Relaxed structures from a DFT study of an extra C atom in amorphous Ir45Ta55

They can include metastable forms, forms that only their symmetry keeps from distorting, and reference structures, such as a clean host or a free molecule. Many lattices were held, and may come from another functional. Learned potentials proposed many of the starting structures, and made any amorphous part.

A cell of the glass with one added C atom (1 C, 45 Ir and 55 Ta atoms), relaxed in r2SCAN:
101
Lattice="11.7076 0.1298 0.325 0.1276 11.9783 -0.3581 0.3286 -0.3598 11.9622" pbc="T T T"
Ir 8.832 11.988 -0.054
Ta 1.4 1.621 0.38
Ta 4.19 6.886 0.503
Ir 3.815 9.641 0.546
Ta 10.166 2.467 0.744
Ta 11.557 6.576 0.78
Ta 8.771 7.499 0.795
Ta 6.213 11.281 0.767
Ir 5.022 3.734 1.069
Ir 11.379 11.841 1.189
Ir 9.492 5.012 1.444
Ir 0.396 3.893 1.583
Ta 1.413 9.147 1.648
Ta 4.274 1.314 1.748
Ta 7.208 2.208 1.824
Ir 1.928 6.375 1.868
Ta 6.077 8.458 1.885
Ta 6.883 5.461 1.954
Ir 2.14 11.842 2.095
Ir 10.532 8.602 2.39
Ta 8.545 10.232 2.406
Ir 4.359 5.614 2.812
C 6.417 10.409 2.785
Ta 0.277 1.622 3.047
Ta 2.607 3.674 3.009
Ta 9.29 0.835 3.08
Ir 3.629 8.162 3.073
Ta 4.284 10.643 3.054
Ta 9.812 3.482 3.488
Ir 7.969 7.56 3.473
Ta 10.352 6.271 3.755
Ta 5.651 3.463 3.851
Ir 0.679 7.853 3.879
Ta 11.287 10.95 3.853
Ta 6.29 0.466 4.035
Ir 3.655 1.636 4.253
Ir 2.02 10.05 4.353
Ir 7.826 5.067 4.523
Ir 0.349 3.88 4.591
Ta 5.674 6.67 4.65
Ta 2.453 6.173 4.667
Ta 6.834 9.589 4.765
Ir 7.937 2.356 4.88
Ir 9.817 8.873 5.052
Ir 8.785 11.558 5.072
Ta 1.566 0.493 5.374
Ir 4.552 11.356 5.478
Ta 10.524 1.465 5.846
Ta 4.09 8.792 5.819
Ta 3.439 3.973 5.912
Ta 11.578 6.355 6.134
Ir 5.495 2.016 6.243
Ta 9.567 4.183 6.354
Ir 1.553 8.289 6.375
Ta 8.476 6.789 6.486
Ta 11.474 10.532 6.643
Ta 6.387 4.371 6.704
Ir 4.428 6.222 6.949
Ir 2.386 10.773 7.043
Ta 0.831 3.452 7.075
Ir 6.765 11.578 7.071
Ir 3.087 1.614 7.224
Ta 8.629 9.704 7.204
Ta 7.921 1.926 7.399
Ir 6.275 8.59 7.494
Ir 10.606 8.187 7.74
Ir 0.44 0.837 7.803
Ta 1.91 6.147 7.826
Ir 9.549 0.118 8.297
Ta 4.694 10.564 8.277
Ir 10.701 5.49 8.393
Ir 10.268 2.778 8.535
Ir 3.399 8.337 8.565
Ir 6.434 6.247 8.743
Ta 0.932 9.328 8.846
Ta 5.375 1.468 8.917
Ta 3.212 3.574 8.916
Ta 8.13 4.45 8.936
Ta 2.425 0.424 9.51
Ta 8.577 7.519 9.502
Ta 7.317 10.936 9.648
Ir 9.843 9.921 9.683
Ir 3.947 5.954 9.759
Ir 1.14 5.101 10.072
Ta 0.474 2.577 10.213
Ir 11.163 7.377 10.296
Ta 8.764 1.657 10.401
Ta 5.664 4.024 10.441
Ta 5.532 8.579 10.437
Ta 11.314 -0.013 10.653
Ir 4.657 11.369 10.706
Ta 10.131 4.73 10.812
Ta 2.117 7.617 10.842
Ir 3.837 2.067 11.126
Ta 2.114 10.429 11.233
Ir 6.427 1.261 11.431
Ir 6.971 6.399 11.442
Ir 8.048 9.125 11.573
Ir 7.897 3.639 11.776
Ta 2.797 4.299 11.875
Ta 11.094 9.305 11.952

A cell of the glass with one added C atom (1 C, 45 Ir and 55 Ta atoms), relaxed in r2SCAN:
101
Lattice="11.7852 0.1401 -0.0388 0.136 12.0174 -0.0466 -0.0385 -0.0461 11.847" pbc="T T T"
Ta 6.869 6.614 0.012
Ta 4.93 1.871 0.128
Ir 2.388 10.127 0.135
Ta 11.546 11.273 0.069
Ta 9.236 1.504 0.194
Ta 11.293 6.151 0.303
Ta 0.15 3.21 0.559
Ta 8.958 4.298 0.699
Ta 4.853 9.045 0.805
Ir 1.978 5.096 0.93
Ta 2.225 0.61 0.993
Ir 4.319 6.564 1.105
Ta 6.963 11.424 1.153
Ir 7.758 8.837 1.298
Ta 1.858 7.874 1.562
Ir 11.579 1.203 1.933
Ir 7.288 1.993 1.89
Ta 5.748 4.279 1.904
Ta 10.73 8.868 1.952
Ir 3.405 2.996 2.133
Ir 4.647 0.446 2.411
Ta 9.28 6.518 2.499
Ir 0.658 10.576 2.545
Ta 9.575 11.581 2.561
Ir 10.261 3.41 2.709
Ta 6.372 7.06 2.833
Ir 0.257 6.034 2.903
Ta 3.164 10.41 2.979
Ir 5.798 9.849 3.142
Ta 0.938 3.575 3.329
Ta 3.051 5.592 3.316
Ir 7.907 4.542 3.389
Ir 3.846 8.022 3.494
Ir 7.045 12.055 3.819
Ta 2.445 1.147 3.893
Ta 8.395 9.248 3.859
Ta 8.591 1.971 4.21
Ta 5.423 2.356 4.228
Ta 1.419 8.162 4.262
Ta 11.306 1.157 4.545
Ir 10.625 7.662 4.465
Ir 5.503 5.04 4.595
Ta 11.054 10.268 4.671
Ir 3.177 3.641 5.04
Ir 4.674 11.681 5.096
Ta 10.302 4.422 5.179
Ir 5.83 7.892 5.227
Ir 1.689 11.134 5.19
Ta 8.208 6.669 5.276
Ir 9.024 11.722 5.582
Ta 0.981 5.434 5.738
Ir 0.883 2.649 5.922
Ta 7.517 3.779 5.996
Ta 3.639 6.379 6.041
Ta 3.679 9.459 5.971
Ta 6.702 10.161 6.036
Ta 6.639 1.154 6.512
Ir 9.396 9.053 6.477
Ta 3.311 1.281 6.777
Ir 10.517 6.598 6.842
Ta 0.377 8.571 6.938
Ta 9.687 1.994 6.955
Ir 6.424 6.024 7.011
Ta 4.911 3.651 7.091
Ir 11.174 11.32 7.198
Ir 2.359 10.996 7.72
Ir 11.56 4.209 7.785
Ir 8.867 4.707 7.898
Ta 5.412 8.187 7.936
Ir 2.558 8.003 8.035
Ta 0.523 1.157 8.104
Ta 8.467 11.185 8.142
C 6.943 9.612 8.179
Ta 5.346 11.315 8.262
Ta 2.316 3.429 8.389
Ta 8.301 7.624 8.386
Ir 3.733 5.584 8.622
Ta 7.663 2.441 8.896
Ir 5.007 1.925 9.075
Ir 10.273 9.43 9.116
Ta 11.171 6.677 9.242
Ta 6.37 5.118 9.312
Ir 9.73 0.91 9.498
Ta 0.796 10.194 9.477
Ta 3.67 9.604 9.745
Ta 2.838 0.575 9.795
Ta 10.391 3.561 9.998
Ir 1.149 4.854 10.168
Ta 6.81 9.597 10.312
Ir 7.059 0.394 10.441
Ir 8.842 5.732 10.406
Ir 4.978 7.37 10.367
Ir 0.306 1.175 10.712
Ta 2.272 7.106 10.702
Ta 4.168 4.691 11.098
Ir 2.541 2.713 11.241
Ir 6.769 3.408 11.237
Ta 9.3 8.112 11.202
Ir 0.133 8.392 11.265
Ir 4.826 11.335 11.331
Ir 9.044 10.769 11.611

A cell of the glass with one added C atom (1 C, 45 Ir and 55 Ta atoms), relaxed in r2SCAN:
101
Lattice="11.7852 0.1401 -0.0388 0.136 12.0174 -0.0466 -0.0385 -0.0461 11.847" pbc="T T T"
Ta 4.864 1.887 0.084
Ir 2.387 10.082 0.098
Ta 11.524 11.259 0.126
Ta 9.26 1.479 0.289
Ta 11.376 6.053 0.363
Ta 0.283 3.106 0.576
Ta 8.695 4.22 0.733
Ta 4.86 9.063 0.744
Ir 2.005 5.081 0.945
Ta 2.198 0.541 0.992
Ir 4.282 6.613 1.039
Ta 6.909 11.457 1.085
Ir 7.831 8.973 1.324
Ta 1.901 7.871 1.565
Ir 7.09 2.034 1.795
Ta 5.689 4.33 1.833
C 7.471 5.621 1.767
Ta 10.835 8.818 2.043
Ir 11.299 1.263 2.092
Ir 3.293 2.908 2.156
Ir 4.614 0.439 2.376
Ir 10.423 3.862 2.531
Ta 9.338 6.529 2.583
Ir 0.627 10.656 2.574
Ta 9.541 11.45 2.577
Ta 6.382 7.12 2.789
Ta 3.169 10.369 2.949
Ir 0.336 6.055 2.988
Ir 5.787 9.911 3.092
Ta 3.098 5.608 3.314
Ta 1.019 3.554 3.417
Ir 7.922 4.472 3.501
Ir 3.909 8.022 3.598
Ir 6.937 0.146 3.787
Ta 8.409 9.131 3.83
Ta 2.405 1.084 3.881
Ta 8.761 2.052 3.948
Ta 5.415 2.427 4.141
Ta 1.511 8.155 4.383
Ir 5.485 5.051 4.571
Ir 10.7 7.606 4.614
Ta 11.409 1.005 4.747
Ta 11.024 10.175 4.72
Ir 4.645 11.786 5.024
Ir 3.165 3.681 5.129
Ta 10.327 4.479 5.193
Ir 1.688 10.987 5.182
Ta 8.206 6.616 5.313
Ir 5.956 7.998 5.263
Ir 9.06 11.719 5.471
Ta 1.031 5.545 5.827
Ta 6.733 10.38 5.809
Ir 0.84 2.702 5.932
Ta 7.53 3.757 5.986
Ta 3.744 6.453 6.06
Ta 3.827 9.535 6.147
Ta 6.664 1.201 6.41
Ir 9.143 9.016 6.525
Ta 3.212 1.255 6.748
Ta 9.699 1.976 6.87
Ir 6.398 6.015 7.007
Ir 10.439 6.576 6.961
Ta 4.901 3.657 7.065
Ta 0.207 8.56 7.067
Ir 11.088 11.268 7.253
Ir 2.263 10.956 7.721
Ir 11.547 4.22 7.827
Ir 8.865 4.621 7.922
Ir 2.518 7.979 7.877
Ta 5.887 8.566 7.896
Ta 0.435 1.141 8.123
Ta 8.359 11.201 8.073
Ta 5.39 11.4 8.257
Ta 2.29 3.411 8.385
Ir 3.699 5.581 8.58
Ta 8.338 7.465 8.595
Ta 7.682 2.361 8.792
Ir 4.95 1.934 9.024
Ir 10.102 9.412 9.188
Ta 6.356 5.103 9.285
Ta 11.185 6.645 9.345
Ir 9.683 0.811 9.547
Ta 0.751 10.133 9.529
Ta 3.73 9.584 9.614
Ta 2.764 0.521 9.774
Ta 10.399 3.425 10.003
Ir 1.211 4.901 10.181
Ir 5.046 7.407 10.22
Ir 6.988 0.369 10.389
Ta 6.858 9.562 10.353
Ir 8.913 5.613 10.456
Ta 2.321 7.179 10.626
Ir 0.292 1.119 10.733
Ir 2.551 2.714 11.125
Ir 6.755 3.286 11.058
Ta 4.182 4.697 11.071
Ir 0.124 8.362 11.319
Ir 4.749 11.349 11.307
Ta 9.356 8.06 11.354
Ir 9.04 10.828 11.547
Ta 6.864 6.606 11.794

A cell of the glass with one added C atom (1 C, 45 Ir and 55 Ta atoms), relaxed in r2SCAN:
101
Lattice="11.9287 0.1536 0.0631 0.1543 11.9629 -0.0994 0.0635 -0.0999 11.8183" pbc="T T T"
Ta 11.367 7.769 0.011
Ta 8.833 4.419 0.082
Ir 10.799 10.334 0.153
Ir 7.099 2.39 0.351
Ta 11.425 0.914 0.599
Ta 4.424 1.424 0.84
Ir 9.077 6.954 0.789
Ta 1.549 2.385 0.981
Ta 4.879 10.145 1.012
Ir 1.218 5.246 1.116
Ir 6.42 7.905 1.12
Ta 8.275 9.77 1.15
Ta 3.695 7.264 1.247
Ir 10.924 3.475 1.313
Ir 6.904 11.985 1.619
Ta 3.515 4.099 1.697
Ir 2.628 11.85 1.675
Ir 1.194 7.909 1.814
Ta 6.357 4.996 1.862
Ta 0.565 10.405 2.125
Ta 8.734 2.204 2.223
Ir 9.878 11.755 2.406
Ir 10.432 8.836 2.532
Ir 8.891 4.929 2.757
C 4.327 5.715 2.786
Ta 11.19 6.292 2.833
Ir 5.659 2.504 2.876
Ir 3.187 9.384 2.894
Ir 0.164 1.209 3.147
Ta 8.226 7.499 3.155
Ta 0.662 3.798 3.437
Ir 6.585 9.773 3.403
Ta 5.266 7.456 3.474
Ta 4.878 11.792 3.481
Ta 2.982 2.118 3.581
Ta 2.41 6.299 3.688
Ir 7.392 0.426 4.214
Ta 4.912 4.475 4.45
Ta 0.53 8.429 4.444
Ta 2.207 11.485 4.41
Ta 9.043 10.147 4.542
Ir 7.79 3.042 4.573
Ir 11.598 11.087 4.663
Ir 7.164 5.705 4.771
Ta 9.889 1.341 4.985
Ta 9.728 4.585 5.188
Ir 10.05 7.704 5.183
Ir 2.337 4.455 5.431
Ta 4.028 9.078 5.414
Ta 5.312 1.764 5.708
Ta 6.838 8.072 5.683
Ir 11.741 3.025 5.796
Ta 11.973 5.969 5.806
Ta 6.573 10.986 5.988
Ir 2.485 1.875 6.065
Ir 1.62 9.871 6.336
Ir 2.092 7.166 6.356
Ir 3.99 11.433 6.41
Ir 7.769 1.432 6.84
Ta 0.447 0.446 6.908
Ta 7.036 4.063 6.855
Ta 4.685 6.584 6.894
Ir 10.028 11.55 6.881
Ir 4.363 3.737 7.152
Ir 8.56 9.201 7.161
Ta 11.246 9.227 7.247
Ta 9.296 6.668 7.482
Ta 1.395 3.692 7.859
Ir 10.823 4.622 7.904
Ta 10.062 2.146 7.979
Ta 5.607 9.347 8.031
Ir 5.655 0.297 8.339
Ta 2.753 8.647 8.424
Ta 3.237 1.291 8.478
Ir 6.894 7.102 8.459
Ir 2.902 5.772 8.71
Ta 0.27 6.725 8.729
Ir 1.808 11.174 8.748
Ta 8.23 11.282 8.67
Ir 8.216 4.491 9.131
Ta 5.506 4.77 9.194
Ta 11.118 11.49 9.413
Ta 7.355 2.16 9.471
Ta 0.557 1.769 9.687
Ir 0.387 8.992 9.794
Ta 9.44 8.8 9.855
Ir 9.985 6.187 10.037
Ir 4.231 10.469 9.997
Ir 4.906 2.288 10.24
Ta 4.738 7.869 10.415
Ta 2.688 3.639 10.501
Ir 9.826 2.19 10.593
Ir 7.078 9.306 10.603
Ta 6.305 11.714 10.781
Ta 11.846 4.541 10.878
Ta 7.182 6.318 10.946
Ta 2.095 6.729 10.914
Ir 2.468 0.632 11.019
Ir 4.613 5.25 11.445
Ta 8.802 0.041 11.534
Ta 2.295 9.747 11.508
